Calculated properties

## rhombohedral ScZr3Ru4 (R-3m, rhombohedral)
r²SCAN results
wavelength of the dip in R(λ): 460 nm
reflectivity at the dip: 47 %

## tetragonal MgRu2Sb2 (I4/mmm, tetragonal)
r²SCAN results
Ru 4d partial density of states at the Fermi level per eV per Ru atom: 0.47
Sb 5s partial density of states at the Fermi level per eV per Sb atom: 0.043
Sb 5p partial density of states at the Fermi level per eV per Sb atom: 0.18

## trigonal ordered Zr2BiAs0.5P0.5 (P-3m1, trigonal)
r²SCAN results
remark: metallic, and in good metals electrons carry most of the heat
Pugh's ratio B/G: 1.77
v_l: 4.85 km/s
sound velocity v_T (shear mode): 2.75 km/s
average sound velocity: 3.06 km/s
Debye temperature: 322 K
minimum lattice contribution to the thermal conductivity: 0.72 W/(m·K)

## orthorhombic ordered Rb0.5Li0.5Te0.5S1.5 (Cmcm, orthorhombic)
r2SCAN + SOC results
spin splitting of the valence band: 0.00 meV
k-linear spin-splitting coefficient of the valence band: 0.00 eV Å
CB spin splitting: 0.00 meV
spin-splitting parameter α of the conduction band: 0.00 eV Å

## trigonal CoRhSb2 (P-3m1, trigonal)
r²SCAN results
reflectivity at 450 nm: 40 %
reflectivity at 550 nm: 48 %
reflectivity at 633 nm: 53 %
reflectivity at 650 nm: 54 %

## tetragonal LiPuIr (P4/nmm, tetragonal)
r²SCAN results
occupation n_6d per Pu atom: 2.6
Pu 6d-band center vs. E_F (occupied states): -2.68 eV
occupation n_5f per Pu atom: 5.2
Pu 5f-band center vs. E_F (occupied states): -1.34 eV
occupation n_5d per Ir atom: 8.0
Ir 5d-band center vs. E_F (occupied states): -2.71 eV

## tetragonal Mg2VF6 (P42/mnm, tetragonal)
r2SCAN+U shifted to the HSE06 gap results
refractive index n (λ → ∞): 1.44
electronic contribution to the dielectric constant: 2.07
refractive index at a wavelength of 589 nm: 1.45
birefringence in the long-wavelength limit: 0.014
refractive-index anisotropy at 589 nm: 0.014
ν_d: 98

## orthorhombic ScFeAl (Amm2, orthorhombic)
r²SCAN results
single-crystal elastic constant C11: 205 GPa
single-crystal elastic constant C12: 44.3 GPa
single-crystal elastic constant C13: 49.9 GPa
single-crystal elastic constant C22: 218 GPa
single-crystal elastic constant C23: 50.7 GPa
single-crystal elastic constant C33: 212 GPa

## monoclinic LaY4As5 (C2/m, monoclinic)
r2SCAN+rVV10 results
single-crystal elastic constant C44: 48.7 GPa
single-crystal elastic constant C55: 59.2 GPa
single-crystal elastic constant C66: 74.3 GPa
single-crystal elastic constant C15: -7.3 GPa
single-crystal elastic constant C25: -15.6 GPa
single-crystal elastic constant C35: 22.3 GPa

## tetragonal Mg6CuIn (I4/mmm, tetragonal)
r²SCAN results
ρλ product along the least favorable axis: 10.5 ×10⁻¹⁶ Ω m²

## triclinic C10H8O4 (P-1, triclinic)
r2SCAN+rVV10 results
enthalpy of formation: -0.38 eV per atom

## orthorhombic CuCoGaO4 (Imma, orthorhombic)
r2SCAN+U results
NN Co–O separation: 1.95 angstrom
NN Ga–O separation: 1.98 angstrom
NN Cu–O separation: 2.00 angstrom

## Ba2O(SO4) (C2/m)
r²SCAN results
bulk modulus B_0: 36 GPa

## monoclinic BiTaO4 (Cm, monoclinic)
r²SCAN results
mean Bader effective charge Q_B of Bi: 1.98 e
mean Bader effective charge Q_B of Ta: 3.02 e
mean Bader effective charge Q_B of O: -1.25 e

## rhombohedral LiSnF3 (R3m, rhombohedral)
r²SCAN results
m_h (∥ ab): 2.2 m0
effective mass of holes in the c direction: 2.6 m0

## rhombohedral Li3AlH6 (R-3, rhombohedral)
r²SCAN results
lithium electric field gradient (V_zz): -0.048 ×10²¹ V/m²
η_Q(Li): 0.64
absolute value of eQV_zz/h at the lithium nucleus: 0.047 MHz
highest ν_NQR(Li): 0.025 MHz